Calculated properties

Formula & Symmetry & System & Theory & Result \\
\hline
Rh$_6$LaSi$_3$Sb & P$\bar{6}$m2 & neutral rhodium-site vacancy (V$_\text{Rh}$) (4-fold site), 33-atom cell & HSE06 & D(E) averaged from about 0.4 eV below to about 0.4 eV above E$_F$ 0.307 states/eV per atom \\
CrRu2Zn & P4/mmm & - & PBEsol & D(E) averaged from about 0.4 eV below to about 0.4 eV above E$_F$ 0.878 states/eV per atom \\
MnFe3Ni & R3m & - & r2SCAN & D(E) averaged from about 0.4 eV below to about 0.4 eV above E$_F$ 0.759 states/eV per atom; degree of spin polarisation around E$_F$ -57.97 %; highest spin moment of any atom 3.502 μB \\
Co$_4$Rh$_3$ & I4/mmm & nickel dopant on a cobalt site (Ni$_\text{Co}$) (site 2 of 2), 1 in 20 & BEEF-vdW & D(E) averaged from about 0.4 eV below to about 0.4 eV above E$_F$ 1.346 states/eV per atom; degree of spin polarisation around E$_F$ -24.01 %; M$_{tot}$ per cell 38.27 μB; highest spin moment of any atom 1.759 μB \\